DFT results

Crystal; Space group; System; Functional; Remark; top zone-centre optical mode [cm⁻¹]
trigonal calcium magnesium arsenide (CaMg5As4); P-3m1; -; GGA-PBEsol; without LO-TO splitting; 282
ZrMo2O8; Pmn21; +2% uniaxial strain along [010]; r²SCAN; without LO-TO splitting; 1013
monoclinic SnHgAg2S3Se; Cm; -; r²SCAN; without LO-TO splitting; 330
monoclinic AlScB2N4; Pm; -; SevenNet-0 (machine-learned potential); without LO-TO splitting; 980